{"compound": "Mg4ScPS4", "space_group": "Cm", "method": "r2SCAN", "ΔE_f [eV/atom]": -1.60}
{"compound": "L21 Ir2MnAl", "method": "r2SCAN", "maximum atomic magnetic moment μ_max [μB]": 3.77, "spontaneous magnetization [T]": 0.00, "modulus of the electron spin polarization P(E_F) [%]": 0.00, "energetic preference for ferromagnetism over the lowest-lying alternative ordering [meV per magnetic atom]": -31}
{"compound": "Cr2NiIr3", "space_group": "P-62m, No. 189", "method": "r2SCAN", "K_0 [GPa]": 254}
{"compound": "Al2Ti3O5", "space_group": "P1, No. 1", "method": "r2SCAN+U", "ΔE_f [eV/atom]": -2.61}
{"compound": "BaNiAlSi2", "space_group": "Pnma", "method": "r2SCAN", "net magnetic moment μ [μ_B/atom]": 0.00}
{"compound": "CuMgNi2O4", "space_group": "I4/mmm, No. 139", "method": "r2SCAN+U", "ΔE_f [eV/atom]": -1.54}
{"compound": "NaIn4PbSb3", "space_group": "P-43m", "method": "r2SCAN+rVV10", "average volume per atom [Å3/atom]": 33.2}
{"compound": "Lu2TeO6", "space_group": "C2/c, No. 15", "system": "no spin", "method": "r2SCAN", "ΔE_f [eV/atom]": -2.65}
{"compound": "GdRuO3 perovskite", "method": "HSE06", "remark": "the magnetic order is undecided", "maximum atomic magnetic moment μ_max [μB]": 6.86, "spontaneous magnetization [T]": 0.00, "energetic preference for ferromagnetism over the lowest-lying alternative ordering [meV per magnetic atom]": -18}
{"compound": "CuCoCr2Te6", "space_group": "P-62m", "method": "r2SCAN+rVV10", "maximum atomic magnetic moment μ_max [μB]": 3.13, "spontaneous magnetization [T]": 0.00, "modulus of the electron spin polarization P(E_F) [%]": 0.00, "energetic preference for ferromagnetism over the lowest-lying alternative ordering [meV per magnetic atom]": -18}
{"compound": "IrTaO5", "space_group": "Pmma, No. 51", "method": "r2SCAN+rVV10", "ΔE vs. competing phases [meV per atom]": 45}
{"compound": "CuZnV2O6", "space_group": "C2, No. 5", "method": "r2SCAN+U", "ΔE_f [eV/atom]": -1.97}
{"compound": "Cu3FeGaRh3O9", "space_group": "P3m1, No. 156", "method": "r2SCAN+U", "shear modulus of elasticity [GPa]": 51, "elastic modulus (E) [GPa]": 140}
{"compound": "HfMo2Mn", "space_group": "Fm-3m, No. 225", "method": "r2SCAN", "computed band gap E_g [eV]": 0.00}
{"compound": "Mn3Pd", "space_group": "P63/mmc", "method": "r2SCAN", "net magnetic moment μ [μ_B/atom]": 0.87}
{"compound": "CsSrI3", "space_group": "Cmcm, No. 63", "method": "diffusion Monte Carlo on cohesion (with LDA's fixed nodes)", "atomisation energy per atom calculated with diffusion QMC [eV/atom]": 3.32}
{"compound": "2H-WSeS", "method": "AFQMC on cohesion (with the RPA's size correction)", "AFQMC atomization energy per atom [eV/atom]": 5.63, "relative correlation contribution to the cohesive energy [%]": 66}
{"compound": "Co2MnO5(OH)", "space_group": "Pmn21", "method": "r2SCAN", "average volume per atom [Å3/atom]": 8.0}
{"compound": "CaCo2AlSi2", "space_group": "Pmm2, No. 25", "method": "r2SCAN", "K_0 [GPa]": 119}
{"compound": "Ca3MoO5", "space_group": "Pnma, No. 62", "method": "r2SCAN", "net magnetic moment μ [μ_B/atom]": 0.00}
{"compound": "Zn2Sb2Te5", "space_group": "R-3m, No. 166", "method": "HSEsol", "net magnetic moment μ [μ_B/atom]": 0.00}
{"compound": "VBSeS3", "space_group": "C2/m, No. 12", "method": "r2SCAN+rVV10", "ρ_calc [g cm⁻³]": 3.56, "ΔE vs. competing phases [meV per atom]": 22, "cohesive energy [eV/atom]": 4.56, "DOS at the Fermi level [per eV per atom]": 0.18}
{"compound": "pyrochlore Sc2Si2O7", "space_group": "Fd-3m, No. 227", "method": "r2SCAN", "ρ_calc [g cm⁻³]": 4.28, "ΔE vs. competing phases [meV per atom]": 68, "cohesive energy [eV/atom]": 6.76, "measured": "density 4.28 g/cm³ (pyrochlore)"}
{"compound": "VBO4", "space_group": "I-4", "method": "HSE06", "computed band gap E_g [eV]": 4.59}